DFT results

We ran MACE-MPA-0 (machine-learned potential) on orthorhombic Ta3Pt4Cu (Pmmm) (remark: without LO-TO splitting) and found that its maximum zone-center phonon frequency (no LO-TO splitting) is 164 1/cm.
When tetragonal Sc5P4S (I4/mmm) (under 3 GPa) is calculated with r²SCAN, the ΔV/V is -2.712 %.
When monoclinic Cu2CdGeSe2Te2 (C2) (-1.6% isotropic strain within the (010) plane) is calculated with GAM, the V/N is 28.1 Å³/atom.
We ran PBEsol on orthorhombic Sr2LuInTe4 (Imma) (C2/m-type order, 46% pairs of dissimilar atoms) and found that its heat of formation is -1.22 eV/atom.
We ran MACE-MPA-0 (machine-learned potential) on orthorhombic SrRh2SiGe (Fmm2) (Fmm2 ordering) and found that its V/N is 19.0 Å³/atom.
We ran MS-PBEl on trigonal CoNiCl6 (P-31m) (under uniaxial strain of +3% in the [0001] direction) (remark: doubtful: the average over energy may be far from the value at the Fermi level itself, and can even change the other way) and found that its near-Fermi-level density of states (DOS, window half-width ≈ 0.2 eV) is 0.496 states/eV per atom.
We ran PBEsol on tetragonal TaPd6Al (P4/mmm) (remark: without LO-TO splitting) and found that its maximum zone-center phonon frequency (no LO-TO splitting) is 239 1/cm.
We ran LDA on orthorhombic silicon disulfide (-1.5% isotropic strain within the (010) plane) and found that its calculated E_g is 2.68 eV.
We ran HSE06 on hexagonal tungsten carbide (P-6m2) (under uniaxial strain of -3% in the [11-20] direction) and found that its calculated E_g is 0.00 eV. Experiment gives unstrained WC (P-6m2) a band gap of 0 eV (a metal, no gap).
We ran PBEsol on hexagonal Sc3SnO2 (P63/mmc) (shear strain of +2.25% between the [0001] and [1-100] directions) and found that its calculated E_g is 0.00 eV.
When Rb6OSe2 (P-3m1) is calculated with MACE-MPA-0 (machine-learned potential), the heat of formation is -1.02 eV/atom.
When 9R-zinc sulphide (R3m) is calculated with r²SCAN, the compression modulus is 78 GPa. As measured, ZnS (cubic, F-43m) has a bulk modulus of 78 GPa (polycrystal, 293 K).